At the HSE06 level, interstitial Pd in zinc-blende GaP in F-43m shows a r<sub>min</sub>(Pd–P), charge state q = +1 of 2.38 Å and a r<sub>min</sub>(Pd–P), charge state q = 0 of 2.39 Å.
According to DD-RSH-CAM, the Pd<sub>Ga</sub> defect in cubic Ga<sub>3</sub>AlP<sub>4</sub> in P-43m, No. 215 (chemically ordered alloy) has a r<sub>min</sub>(Pd–P), charge state q = +1 of 2.31 Å, an off-centre displacement of the Pd atom at charge +1 of 0.27 Å, a r<sub>min</sub>(Pd–P), charge state q = 0 of 2.37 Å, an off-centre displacement of the Pd atom at charge 0 of 0.01 Å, a r<sub>min</sub>(Pd–P), charge state q = -1 of 2.35 Å and an off-centre displacement of the Pd atom at charge -1 of 0.17 Å.